Calculated properties

r²SCAN gives an O atom (bonded to 2 Ga and 2 Zn; 3.22 Å from the defect) at an O vacancy (charge +2; the missing O was bonded to 3 Ga; nearest metals Ga at 1.6 Å, Ga at 2.2 Å, Ga at 2.6 Å, Ga at 3.3 Å and Ga at 3.4 Å) in amorphous GaZnO_x (Ga/Zn = 5/1) (remark: not checked against measurements; a learned potential made the glass; includes a lasting rearrangement of the glass; without the cell's charged background, about 0.2 eV higher per unit of positive charge; with the core hole its sign may differ) an O 1s binding energy shift without final-state effects, relative to the O average in the defect-free film of 0.35 eV and a ΔEB(O 1s, initial state) with respect to the same site in the defect-free cell of -0.01 eV. r²SCAN predicts that an O atom (neighbours Ga at 1.83 Å (which has 4 O), Ga at 1.92 Å (4 O), In at 2.36 Å (6 O), Zn at 2.42 Å (5 O)) in amorphous oxide with a metal composition of In:Ga:Zn = 2:3:1 (quenched sample no. 7, free of defects) (remark: not checked against measurements; a learned potential made the glass) has an O 1s binding energy shift without final-state effects, relative to the O average in the defect-free film of 0.38 eV. r²SCAN gives an O atom (bonded to 1 In and 2 Ga; 3.44 Å from the defect) at interstitial H (charge -1; as a hydroxyl; nearest metals Ga at 2.4 Å, In at 2.7 Å, Ga at 3.0 Å, Ga at 3.3 Å and Ga at 3.4 Å) in amorphous oxide with a metal composition of In:Ga:Zn = 1:4:1 (remark: not checked against measurements; a learned potential made the glass; metals trap two of the electrons, and in HSE06 such forms are almost never as stable as charge +1; includes a lasting rearrangement of the glass; without the cell's charged background, about 0.2 eV higher per unit of positive charge; with the core hole its sign may differ) an O 1s binding energy shift without final-state effects, relative to the O average in the defect-free film of 0.25 eV and a ΔEB(O 1s, initial state) with respect to the same site in the defect-free cell of 0.12 eV. r²SCAN gives an O atom (bonded to 4 In; 2.83 Å from the defect) at an O vacancy holding two H (charge +2; as one H on metal and a hydroxyl; the missing O was bonded to 4 In; nearest metals In at 2.1 Å, In at 2.1 Å, In at 2.4 Å, In at 2.6 Å and In at 3.5 Å) in non-crystalline In2O3 (remark: not checked against measurements; a learned potential made the glass; without the cell's charged background, about 0.2 eV higher per unit of positive charge; with the core hole its sign may differ) an O 1s binding energy shift without final-state effects, relative to the O average in the defect-free film of -0.10 eV and a ΔEB(O 1s, initial state) with respect to the same site in the defect-free cell of 0.12 eV. r²SCAN gives an O atom (bonded to 3 Ga; 2.91 Å from the defect) at an O vacancy holding one H (charge -1; as H on metal; the missing O was bonded to 3 Ga; nearest metals Ga at 1.9 Å, Ga at 1.9 Å, Ga at 2.0 Å, Ga at 2.6 Å and Ga at 3.2 Å) in non-crystalline Ga2O3 (remark: not checked against measurements; a learned potential made the glass; metals trap two of the electrons; without the cell's charged background, about 0.2 eV higher per unit of positive charge; with the core hole its sign may differ) an O 1s binding energy shift without final-state effects, relative to the O average in the defect-free film of 0.56 eV and a ΔEB(O 1s, initial state) with respect to the same site in the defect-free cell of -0.09 eV. r²SCAN gives an O atom (bonded to 2 In and 1 Ga; 3.24 Å from the defect) at interstitial H (charge -1; as H on metal; nearest metals In at 1.8 Å, In at 2.0 Å, Ga at 2.7 Å, Ga at 2.9 Å and Ga at 3.0 Å) in amorphous In-Ga oxide (In:Ga = 1:2) (remark: not checked against measurements; a learned potential made the glass; usually not the lowest form at this charge; without the cell's charged background, about 0.2 eV higher per unit of positive charge; with the core hole its sign may differ) an O 1s binding energy shift without final-state effects, relative to the O average in the defect-free film of -0.44 eV and a ΔEB(O 1s, initial state) with respect to the same site in the defect-free cell of -0.25 eV. r²SCAN predicts that an O atom (bonded to 2 Ga; to 3 Ga without the defect; 1.44 Å from the defect) at interstitial H (charge +1; as a hydroxyl; nearest metals Ga at 2.3 Å, Ga at 2.6 Å, Ga at 2.8 Å, Ga at 2.8 Å and Ga at 2.8 Å) in amorphous InGaO_x (In/Ga = 1/5) (remark: not checked against measurements; a learned potential made the glass; without the cell's charged background, about 0.2 eV higher per unit of positive charge; with the core hole its sign may differ) has an O 1s binding energy shift without final-state effects, relative to the O average in the defect-free film of 0.23 eV and a ΔEB(O 1s, initial state) with respect to the same site in the defect-free cell of 0.15 eV. r²SCAN predicts that an O atom (bonded to 1 In, 1 Ga and 1 Zn; to 1 In, 1 Ga and 2 Zn without the defect; 2.44 Å from the defect) at an O vacancy holding one H (charge +1; as H on metal; the missing O was bonded to 1 In and 2 Zn; nearest metals Zn at 1.9 Å, Zn at 1.9 Å, In at 2.8 Å, Ga at 3.2 Å and Ga at 3.4 Å) in amorphous oxide with a metal composition of In:Ga:Zn = 1:1:2 (remark: not checked against measurements; a learned potential made the glass; without the cell's charged background, about 0.2 eV higher per unit of positive charge; with the core hole its sign may differ) has an O 1s binding energy shift without final-state effects, relative to the O average in the defect-free film of -0.21 eV and a ΔEB(O 1s, initial state) with respect to the same site in the defect-free cell of 0.27 eV. r²SCAN gives an O atom (bonded to 1 In and 2 Ga; 3.20 Å from the defect) at interstitial H (charge +1; as a hydroxyl; nearest metals Ga at 2.4 Å, Ga at 2.7 Å, In at 2.8 Å, In at 2.8 Å and In at 2.8 Å) in amorphous In-Ga oxide (In:Ga = 1:1) (remark: not checked against measurements; a learned potential made the glass; without the cell's charged background, about 0.2 eV higher per unit of positive charge; with the core hole its sign may differ) an O 1s binding energy shift without final-state effects, relative to the O average in the defect-free film of 0.36 eV and a ΔEB(O 1s, initial state) with respect to the same site in the defect-free cell of 0.06 eV. r²SCAN predicts that an O atom (bonded to 2 In and 1 Zn; 3.99 Å from the defect) at interstitial H (charge -1; as a hydroxyl; nearest metals In at 2.5 Å, In at 2.6 Å, In at 2.6 Å, Ga at 2.7 Å and Zn at 3.0 Å) in amorphous oxide with a metal composition of In:Ga:Zn = 5:1:3 (remark: not checked against measurements; a learned potential made the glass; it may ionize in a larger cell; metals trap two of the electrons, and in HSE06 such forms are almost never as stable as charge +1; without the cell's charged background, about 0.2 eV higher per unit of positive charge; with the core hole its sign may differ) has an O 1s binding energy shift without final-state effects, relative to the O average in the defect-free film of -0.57 eV and a ΔEB(O 1s, initial state) with respect to the same site in the defect-free cell of 0.11 eV. r²SCAN gives an O atom (bonded to 1 Ga and 3 Zn; 3.64 Å from the defect) at interstitial H (charge -1; as H on metal; nearest metals Zn at 1.6 Å, Zn at 1.6 Å, Zn at 2.8 Å, Zn at 2.9 Å and Zn at 3.2 Å) in amorphous GaZnO_x (Ga/Zn = 1/5) (remark: not checked against measurements; a learned potential made the glass; usually not the lowest form at this charge; includes a lasting rearrangement of the glass; without the cell's charged background, about 0.2 eV higher per unit of positive charge; with the core hole its sign may differ) an O 1s binding energy shift without final-state effects, relative to the O average in the defect-free film of 0.54 eV and a ΔEB(O 1s, initial state) with respect to the same site in the defect-free cell of 0.01 eV. r²SCAN predicts that an O atom (bonded to 3 In and 1 Zn; 3.96 Å from the defect) at an O vacancy (charge +2; the missing O was bonded to 2 In, 1 Ga and 1 Zn; nearest metals In at 2.1 Å, Zn at 2.3 Å, Ga at 2.5 Å, In at 2.7 Å and In at 3.4 Å) in amorphous oxide with a metal composition of In:Ga:Zn = 4:2:3 (remark: not checked against measurements; a learned potential made the glass; without the cell's charged background, about 0.2 eV higher per unit of positive charge; with the core hole its sign may differ) has an O 1s binding energy shift without final-state effects, relative to the O average in the defect-free film of -0.07 eV and a ΔEB(O 1s, initial state) with respect to the same site in the defect-free cell of -0.10 eV.